zinc-blende GaSb (F-43m), Er on Ga's site, neutral, Er relaxed off the site, like an interstitial beside a vacancy, 1e20 defects/cm³
functional: r2SCAN + T-matrix and Boltzmann transport
remark: this method missed its lab check
mean phonon-defect scattering rate (0.5 THz): 0.37 ns⁻¹
mean phonon-defect scattering rate (1 THz): 62 ns⁻¹
mean phonon-defect scattering rate (1.5 THz): 88 ns⁻¹
mean phonon-defect scattering rate (2 THz): 100 ns⁻¹
mean phonon-defect scattering rate (3 THz): 81 ns⁻¹

zinc-blende aluminum arsenide (F-43m, no. 216), Cr substituting for Al (CrAl), charge state -1, 4 unpaired electrons, free-carrier scattering neglected, defect concentration 1 × 10²⁰ cm⁻³
functional: PBEsol (partly with r2SCAN force constants) + T-matrix and Boltzmann transport
remark: the same calculation in r2SCAN missed its lab check on dopants that give free carriers; the defect's scattering is probably a little low; leaves out scattering by the defect's spin or reorientation; from a small supercell, whose images affect the defect strongly; sensitive to a small gap between the defect's levels
mean phonon-defect scattering rate (0.5 THz): 0.39 ns⁻¹
mean phonon-defect scattering rate (1 THz): 15 ns⁻¹
mean phonon-defect scattering rate (1.5 THz): 190 ns⁻¹
mean phonon-defect scattering rate (2 THz): 140 ns⁻¹
mean phonon-defect scattering rate (3 THz): 71 ns⁻¹
mean phonon-defect scattering rate (4 THz): 60 ns⁻¹

diamond cubic silicon (Fd-3m, no. 227), interstitial Ru (Ru_i), 1×10^20 uncharged defects per cm³, each with 2 unpaired electrons
functional: HSE06 (partly with r2SCAN force constants) + T-matrix and Boltzmann transport
remark: the same calculation in r2SCAN missed its lab check; leaves out scattering by the defect's spin or reorientation; from a small supercell, whose images affect the defect strongly
mean phonon-defect scattering rate (1 THz): 0.42 ns⁻¹
mean phonon-defect scattering rate (1.5 THz): 2.9 ns⁻¹
mean phonon-defect scattering rate (2 THz): 16 ns⁻¹
mean phonon-defect scattering rate (3 THz): 280 ns⁻¹
mean phonon-defect scattering rate (4 THz): 120 ns⁻¹
mean phonon-defect scattering rate (6 THz): 77 ns⁻¹

ZnInGaO4 (R3m), Ta on In's site, ordered model, charge +2, no free-carrier scattering, 1e20 defects/cm³
functional: HSE06 (partly with r2SCAN force constants) + T-matrix and Boltzmann transport
remark: the same calculation in r2SCAN missed its lab check on dopants that give free carriers; the defect's scattering is probably a little low; the real, disordered material conducts heat much less well
mean phonon-defect scattering rate (1 THz): 0.35 ns⁻¹
mean phonon-defect scattering rate (1.5 THz): 3.0 ns⁻¹
mean phonon-defect scattering rate (2 THz): 51 ns⁻¹

diamond-cubic Ge (Fd-3m), I on Ge's site, charge +1, no free-carrier scattering, 1e20 defects/cm³
functional: PBEsol (partly with r2SCAN force constants) + T-matrix and Boltzmann transport
remark: the same calculation in r2SCAN missed its lab check on dopants that give free carriers; rough, as its electronic state depends on the k-points; the host's gap nearly or wholly closes in this functional; the force constants are rough
mean phonon-defect scattering rate (0.5 THz): 0.31 ns⁻¹
mean phonon-defect scattering rate (1 THz): 11 ns⁻¹
mean phonon-defect scattering rate (1.5 THz): 160 ns⁻¹
mean phonon-defect scattering rate (2 THz): 100 ns⁻¹
mean phonon-defect scattering rate (3 THz): 84 ns⁻¹
mean phonon-defect scattering rate (4 THz): 86 ns⁻¹

α-Al2O3 (R-3c), Pt on Al's site, charge -3, Pt relaxed off the site, no free-carrier scattering, 1e20 defects/cm³
functional: PBEsol (partly with r2SCAN force constants) + T-matrix and Boltzmann transport
remark: the same calculation in r2SCAN missed its lab check on dopants that give free carriers; the defect's scattering is probably a little low
mean phonon-defect scattering rate (2 THz): 43 ns⁻¹
mean phonon-defect scattering rate (3 THz): 400 ns⁻¹
mean phonon-defect scattering rate (4 THz): 270 ns⁻¹
mean phonon-defect scattering rate (6 THz): 330 ns⁻¹
mean phonon-defect scattering rate (8 THz): 270 ns⁻¹
mean phonon-defect scattering rate (12 THz): 290 ns⁻¹

cubic aluminum antimonide, interstitial Zn (Zn_i), neutral charge state, defect density 1×10²⁰ cm⁻³
functional: r2SCAN + T-matrix and Boltzmann transport
remark: this method missed its lab check
mean phonon-defect scattering rate (0.5 THz): 0.11 ns⁻¹
mean phonon-defect scattering rate (1 THz): 3.7 ns⁻¹
mean phonon-defect scattering rate (1.5 THz): 120 ns⁻¹
mean phonon-defect scattering rate (2 THz): 67 ns⁻¹
mean phonon-defect scattering rate (3 THz): 31 ns⁻¹

zinc-blende GeSi (F-43m), interstitial Cr, ordered model, charge +1, 5 unpaired electrons, no free-carrier scattering, 1e20 defects/cm³
functional: HSE06 (partly with r2SCAN force constants) + T-matrix and Boltzmann transport
remark: the same calculation in r2SCAN missed its lab check on dopants that give free carriers; leaves out scattering by the defect's spin or reorientation; the real, disordered material conducts heat much less well
mean phonon-defect scattering rate (0.5 THz): 0.0071 ns⁻¹
mean phonon-defect scattering rate (1 THz): 0.15 ns⁻¹
mean phonon-defect scattering rate (1.5 THz): 1.2 ns⁻¹
mean phonon-defect scattering rate (2 THz): 9.5 ns⁻¹
mean phonon-defect scattering rate (3 THz): 50 ns⁻¹
mean phonon-defect scattering rate (4 THz): 41 ns⁻¹

wurtzite zinc oxide (P63mc, no. 186), N substituting for O (NO), charge state +1, 2 unpaired electrons, free-carrier scattering neglected, defect concentration 1 × 10²⁰ cm⁻³
functional: HSE06 (partly with r2SCAN force constants) + T-matrix and Boltzmann transport
remark: the same calculation in r2SCAN missed its lab check on dopants that give free carriers; the defect's scattering is probably a little low; leaves out scattering by the defect's spin or reorientation; from a small supercell, whose images affect the defect strongly
mean phonon-defect scattering rate (1.5 THz): 80 ns⁻¹
mean phonon-defect scattering rate (2 THz): 81 ns⁻¹
mean phonon-defect scattering rate (3 THz): 76 ns⁻¹
mean phonon-defect scattering rate (4 THz): 53 ns⁻¹

zinc-blende boron phosphide (F-43m, no. 216), Y substituting for B (YB), q = +2, Y relaxed off-site, no electron–phonon scattering, defect density 1e20 cm⁻³
functional: r2SCAN + T-matrix and Boltzmann transport
remark: this method missed its lab check on dopants that give free carriers; rough, as its electronic state depends on the k-points; rough, as an atom is too loosely held to be harmonic; sensitive to a small gap between the defect's levels; its structure depends on the supercell's size
mean phonon-defect scattering rate (1.5 THz): 0.94 ns⁻¹
mean phonon-defect scattering rate (2 THz): 3.7 ns⁻¹
mean phonon-defect scattering rate (3 THz): 250 ns⁻¹
mean phonon-defect scattering rate (4 THz): 200 ns⁻¹
mean phonon-defect scattering rate (6 THz): 120 ns⁻¹
mean phonon-defect scattering rate (8 THz): 190 ns⁻¹

4H-silicon carbide (P63mc, no. 186), interstitial Zn (Zn_i), 4H, charge q = 0, n_def = 1 × 10²⁰ cm⁻³
functional: HSE06 (partly with r2SCAN force constants) + T-matrix and Boltzmann transport
remark: the same calculation in r2SCAN missed its lab check; from a small supercell, whose images affect the defect strongly
mean phonon-defect scattering rate (2 THz): 1.0 ns⁻¹
mean phonon-defect scattering rate (3 THz): 170 ns⁻¹
mean phonon-defect scattering rate (4 THz): 170 ns⁻¹
mean phonon-defect scattering rate (6 THz): 130 ns⁻¹
mean phonon-defect scattering rate (8 THz): 120 ns⁻¹
mean phonon-defect scattering rate (12 THz): 110 ns⁻¹

zinc-blende GaAs (F-43m), interstitial Cl, charge +1, no free-carrier scattering, 1e20 defects/cm³
functional: HSE06 (partly with r2SCAN force constants) + T-matrix and Boltzmann transport
remark: the same calculation in r2SCAN missed its lab check on dopants that give free carriers; the defect's scattering is probably a little low; from a small supercell, whose images affect the defect strongly; rough, as an atom is too loosely held to be harmonic
mean phonon-defect scattering rate (0.5 THz): 0.029 ns⁻¹
mean phonon-defect scattering rate (1 THz): 2.2 ns⁻¹
mean phonon-defect scattering rate (1.5 THz): 15 ns⁻¹
mean phonon-defect scattering rate (2 THz): 59 ns⁻¹
mean phonon-defect scattering rate (3 THz): 60 ns⁻¹
mean phonon-defect scattering rate (4 THz): 29 ns⁻¹